Calculated properties

PBEsol run on PbCdSnTe3 in Cm, No. 8 finished: cell volume per atom = 30.5 A^3/atom
PBEsol run on ordered Sn0.25Si0.75C in Cm, No. 8 finished: cell volume per atom = 11.9 A^3/atom